Simulation summary

| Crystal | Space group | Theory | Remark | E_mix (ref. Au3NbSe3Te and Au3NbS3Te, both R3m) [meV per atom] |
|---|---|---|---|---|
| Au3NbSe2STe | Cm | WC | doubtful: it includes the strain energy of another functional's geometry | -2.126 |